First-principles data

We ran r²SCAN on La3AlCl3 in #221 and found that its phonon-limited resistivity at 300 K is 30 μΩ cm.
When BaGa2O3S in #44 is calculated with HSE06, the calculated least direct gap is 4.38 eV.